Computed values

Calculations on SnAuCe in #194 with r2SCAN yield a ρ × λ (worst axis) of 117 ×10⁻¹⁶ Ω m². With r2SCAN, we obtain for RhBa<sub>3</sub>TlO<sub>6</sub> in #167 an energy offset between the first and second valence bands of 0.00 eV.